Computed values

HSE06 gives Al2Ga2InB3P8 in P2, No. 3 (remark: doubtful: it includes the strain energy of another functional's geometry) an energy of mixing from Ga3Al2B3P8 and In3Al2B3P8 in the P222 structure of 4.475 meV/atom.